ZrAl3, slab cut parallel to the (100) plane, approx. thickness 8 Å, Co instead of the outermost Al by PBE => net magnetic moment μ 0.07 μ_B/atom